First-principles data

- TlTiPSe5 (space group C2/m): DFT-PBE formation energy -0.58 eV/atom
- orthorhombic MoNbB4 (space group Immm, No. 71): rSCAN (remark: doubtful: it includes the strain energy of another functional's geometry) formation energy -0.50 eV/atom
- tetragonal TiSiO4 (space group I41md, No. 109): revPBE (remark: doubtful: it includes the strain energy of another functional's geometry) formation energy -2.58 eV/atom
- Na2SbNbO6 (space group Fm-3m): DFT (r2SCAN) (remark: doubtful: it includes the strain energy of another functional's geometry) formation energy -2.24 eV/atom
- monoclinic CuSnO2 (space group Cm, No. 8), 2D slab, 1L nanosheet: rVV10 formation energy -0.88 eV/atom
- orthorhombic Sn2CuAg2Pd3 (space group Pmm2, No. 25): PET-OMAD-S (machine-learned potential) formation energy -0.26 eV/atom
- cubic BiK3 (space group Fm-3m, No. 225): PBE+D3 formation energy -0.38 eV/atom [lab value: BiK3 (P63/mmc): formation enthalpy = -226.5 kJ/mol]
- orthorhombic SnSi5 (space group Imm2, No. 44): DFT-PBEsol formation energy 0.07 eV/atom
- Ba2InBi (space group Amm2): PET-OMAD-S (machine-learned potential) formation energy -0.69 eV/atom
- monoclinic ordered RuGe0.5Si0.5 (space group P21, No. 4): DFT-PBE (remark: doubtful: it includes the strain energy of another functional's geometry) formation energy -0.41 eV/atom
- orthorhombic ordered Sn0.5Si0.25Ge0.25O2 (space group Immm, No. 71): SevenNet-l3i5 (machine-learned potential) formation energy -1.78 eV/atom
- trigonal Mg3SSe2 (space group P3m1, No. 156): DFT-PBEsol formation energy -1.28 eV/atom
- monoclinic AlIn2PAs2 (space group Cm, No. 8): DFT (LDA) formation energy -0.30 eV/atom
- monoclinic ordered SnS1.75Se0.25 (space group Cm, No. 8), 2D slab, 1L nanosheet: MACE-MPA-0+D3(BJ) (machine-learned potential) formation energy -0.44 eV/atom
- orthorhombic Ga3AsSb2 (space group Imm2, No. 44): DFT (LDA) formation energy -0.19 eV/atom
- orthorhombic NiIrRuSi6 (space group Imm2, No. 44): DFT-PBEsol formation energy -0.47 eV/atom